Simulation summary

compound & symmetry & system & functional & remark & substitution energy [eV] \\
\hline
LiNbO3-type ZnTiO3 & R3c & Ir substituting for Zn, 1 in 8 & r²SCAN+D3(BJ)-ATM & - & 4.06 \\
TaNb3As2P2 & C2 & S substituting for As (site 2 of 2), 1 in 8 & PET-MAD-S 1.6 (machine-learned potential) & - & -0.66 \\
SrCu2O3 & Cmmm & P on the O site (P_{O}) (6-fold site), 1/18 substitution & HSE06 & - & 4.92 \\
ordered Cd0.125Zn0.875S & Pm & P on the S site (P_{S}) (site 6 of 8), 1/16 substitution & MS-PBEl & doubtful: it includes the strain energy of another functional's geometry & 2.22 \\
Li2MnBr4 & Cmmm & Cd on the Li site (Cd_{Li}), 1/8 substitution & LDA & doubtful: it includes the strain energy of another functional's geometry & 3.74 \\
CsCl-type CoFe & - & As on the Co site (As_{Co}), 1/16 substitution & BEEF-vdW & doubtful: it includes the strain energy of another functional's geometry & 0.93 \\
Sr2OsO6 & P-3 & Y on the Sr site (Y_{Sr}), 1/6 substitution & HSE06 & doubtful: it includes the strain energy of another functional's geometry & -2.00 \\
Ba2Ag3Sn5 & C222 & Y substituting for Ba, 1 in 6 & MACE-MPA-0 (machine-learned potential) & doubtful & 1.14 \\
Tl2Au4S3 & Pmmn & Pb on the Au site (Pb_{Au}) (site 2 of 2), 1/16 substitution & MACE-MPA-0 (machine-learned potential) & - & 0.19 \\
NbMoSn2S8 & Pmm2 & Ga on the Sn site (Ga_{Sn}) (site 2 of 2), 1/4 substitution & r²SCAN+rVV10 & - & 0.40 \\
awaruite (Ni3Fe) & - & Be on the Fe site (Be_{Fe}), 1/8 substitution & r²SCAN-L & doubtful: it includes the strain energy of another functional's geometry & -0.34 \\
MnPtNi2N & P4/mmm & vanadium on the Mn site, 1/8 substitution & r²SCAN+rVV10 & - & -0.55 \\
ordered Hg0.25Zn0.75O & Pmn21 & Se on the O site (Se_{O}) (site 2 of 3), 1/16 substitution & HSE06 & doubtful: it includes the strain energy of another functional's geometry & 1.71 \\
HgZn2Se3 & Cc & Cd on the Hg site (Cd_{Hg}), 1/6 substitution & HSE06 & - & -0.90 \\
ZrVGe & I4/mmm & Ti on the vanadium site (Ti_{V}), 1/10 substitution & MACE-MPA-0 (machine-learned potential) & - & -0.42 \\
Ag5Al7 & Pm & Pt on the Ag site (Pt_{Ag}) (site 4 of 5), 1/10 substitution & AM05 & doubtful: it includes the strain energy of another functional's geometry & -1.89 \\
HfCoSi & Pnma & Sc on the Hf site (Sc_{Hf}), 1/8 substitution & PBEsol & - & 0.12 \\
CaZr2TeO8 & Cmmm & Ba on the Ca site (Ba_{Ca}), 1/4 substitution & r²SCAN+SOC & - & 2.44 \\
Ta2Ni3 & P4/nmm & vanadium on the Ta site (10-fold site), 1/16 substitution & MACE-MPA-0 (machine-learned potential) & - & 0.61 \\
Hg2Zn2STe3 & Cm & Al on the Zn site (Al_{Zn}) (next to 4 Te), 1/8 substitution & MACE-MPA-0 (machine-learned potential) & - & 0.08 \\
BaSrMnO4 & I4mm & Y on the Sr site (Y_{Sr}), 1/4 substitution & HSE06 & doubtful: it includes the strain energy of another functional's geometry & -2.26 \\
Ba2Ga3Sn & Pmm2 & Sb on the Sn site (Sb_{Sn}), 1/4 substitution & PBEsol & - & -0.28 \\
Ca2MgCu3As4 & P-4m2 & Zn on the Cu site (Zn_{Cu}) (4-fold site), 1/12 substitution & SevenNet-l3i5 (machine-learned potential) & - & -0.17 \\
Y4AgIn & P4/mmm & Cu on the Ag site (Cu_{Ag}), 1/4 substitution & HSE06 & - & 0.22 \\
In3GaP2As2 & R3m & Sb on the As site (Sb_{As}) (site 3 of 4), 1/12 substitution & r2SCAN & - & 0.76 \\
Sc2Te3 & P-1 & As on the Te site (As_{Te}) (4-fold site), 1/18 substitution & LDA & doubtful: it includes the strain energy of another functional's geometry & 1.10 \\
NiAs-type PtSn & P63/mmc & Ir on the Pt site (Ir_{Pt}), 1/16 substitution & PET-OMat-S (machine-learned potential) & - & 0.56 \\
MgYRh & Pnma & Al on the Mg site (Al_{Mg}), 1/8 substitution & PBEsol & - & -0.80 \\
NbNiGe & I4/mmm & Sb substituting for Ge, 1 in 10 & PBEsol & - & 1.23 \\
Ta2WMoCo8 & P3m1 & Nb on the Ta site (Nb_{Ta}) (next to 12 Co, 3 Ta and 1 W), 1/6 substitution & PBEsol & - & 0.20 \\
ilmenite ZnSnO3 & - & Re on the Zn site (Re_{Zn}), 1/8 substitution & PBEsol & - & 3.35 \\
Ba2AuGa3Al4 & P-4m2 & Sr on the Ba site (Sr_{Ba}), 1/8 substitution & SevenNet-0 (machine-learned potential) & - & 0.08 \\